Crystal; Symmetry; Functional; Remark; E_form [eV atom⁻¹]
Ga5Hg; P-6m2, No. 187; DFT (LDA); doubtful: it includes the strain energy of another functional's geometry; 0.07
CdAuGe8; Cmmm, No. 65; DFT-PBEsol; -; 0.17